Computed values

* (111)-oriented Cu3Au-type PtNi3 surface, 4.2 Å slab: DFT-PBE work function φ 5.18 eV